Computed values

platinum silicide (Pnma, No. 62), interstitial F atom (F(i)); r2SCAN (remark: not checked against measurements; the crystal distorts easily, so it may depend on the cell; a host atom left its site as it relaxed); relative formation energy of F (most stable site = 0) under extreme Pt-rich conditions, at which a native defect forms at no energy cost: 1.17 eV; relative formation energy of F (most stable site = 0) under extreme Si-rich conditions, at which a native defect forms at no energy cost: 1.71 eV; ΔE_f relative to the most stable F site (midpoint chemical potentials): 1.43 eV